Calculated properties

We ran vdW-DF2 on a neutral tellurium-on-zirconium antisite in Pt2ZrS2Te4 in P3m1, #156 (36-atom host supercell) and found that its DOS within ~0.4 eV of E_F is 0.390 states/eV per atom.

When a substitutional lanthanum impurity at the barium site in cubic barium disilicide (1-in-8 replacement) is calculated with SCAN (remark: doubtful: it includes the strain energy of another functional's geometry), the energy of substitution is 0.04 eV.